{"formula": "AlGa2Co3", "sg": "P4/mmm", "xc": "r2SCAN+rVV10", "average DOS within approximately ±0.2 eV of the Fermi level [states/eV per atom]": 0.539}
{"formula": "AuMgSr2(110) surface", "sg": "P4/mmm", "case": "16.1 Å thin film", "xc": "hybrid DFT (HSE06)", "average DOS within approximately ±0.2 eV of the Fermi level [states/eV per atom]": 0.702}
{"formula": "Na3Ba3As2Bi", "case": "(10-10) thin film, approximately 7 Å thick, indexed in the unit cell of the ordered structure", "xc": "hybrid DFT (HSE06)", "computed Eg^dir [eV]": 0.553}
{"formula": "AuNi4La2Sb3", "sg": "P-4m2", "case": "neutral vacancy on the lanthanum sublattice (VLa), supercell size: 30 atoms", "xc": "vdW-DF2", "average DOS within approximately ±0.4 eV of the Fermi level [states/eV per atom]": 0.640}
{"formula": "GeSi6", "sg": "R-3m", "case": "neutral vacancy on the silicon sublattice (VSi) (site 3 of 6), supercell size: 42 atoms", "xc": "DFT (r2SCAN)", "remark": "doubtful: a label or description may not fit the structure that was computed", "average outward displacement of the defect's nearest neighbors [Å]": -0.570, "displacement d_max of the most displaced host atom [Å]": 1.956}
{"formula": "Rb2NaMnO4", "sg": "P21/m", "xc": "hybrid DFT (HSE06)", "computed VBM–CBM gap [eV]": 3.7}
{"formula": "SnRuU", "sg": "P-62m", "xc": "DFT-PBEsol", "average DOS within approximately ±0.4 eV of the Fermi level [states/eV per atom]": 1.847, "spin polarization P close to the Fermi level [%]": 61.61, "highest spin magnetic moment among all atomic sites [μB]": 1.363}
{"formula": "RuLa3Te", "sg": "C2/m", "xc": "DFT-PBEsol", "K0 [GPa]": 51}
{"formula": "Zn8SSe4Te3", "sg": "Pm", "case": "neutral vacancy on the tellurium sublattice (VTe) (site 2 of 3), 32-atom simulation cell, with respect to the elemental phases", "xc": "OFR2", "remark": "doubtful: it includes the strain energy of another functional's geometry", "formation enthalpy [eV]": 3.1}
{"formula": "Rh5VTi6", "sg": "Cmmm", "xc": "hybrid DFT (HSE06)", "average DOS within approximately ±0.4 eV of the Fermi level [states/eV per atom]": 0.575}
{"formula": "CrZr2N3", "sg": "Immm", "xc": "DFT (LDA)", "average DOS within approximately ±0.2 eV of the Fermi level [states/eV per atom]": 0.311, "spin polarization P close to the Fermi level [%]": -7.67, "highest spin magnetic moment among all atomic sites [μB]": 2.750}
{"formula": "Ga5In2P3Sb4", "sg": "P1", "case": "substitutional silicon on the gallium site (SiGa) (site 3 of 5), on 1 of 15 sublattice sites", "xc": "DFT-PBEsol", "remark": "doubtful", "substitution energy [eV]": 1.1}
{"formula": "Ga2Ag2Se3Te", "sg": "C2", "xc": "hybrid DFT (HSE06)", "computed largest energy gap near the Fermi level [eV]": 1.334, "computed gap between the highest occupied and lowest unoccupied levels [eV]": 1.334}
{"formula": "SnIr", "sg": "P-3m1", "case": "substitutional beryllium on the tin site (BeSn), on 1 of 18 sublattice sites", "xc": "DFT-PBEsol", "substitution energy [eV]": 1.2}
{"formula": "AlSc2YO6", "sg": "R3", "case": "neutral vacancy on the scandium sublattice (VSc) (site 2 of 2), supercell size: 40 atoms", "xc": "DFT-PBEsol", "net spin magnetisation per cell [μB]": 3, "highest spin magnetic moment among all atomic sites [μB]": 0.228}
{"formula": "AuAg4In", "sg": "Cmmm", "case": "(100) surface, 6.1 Å film", "xc": "hybrid DFT (HSE06)", "work function [eV]": 4.3}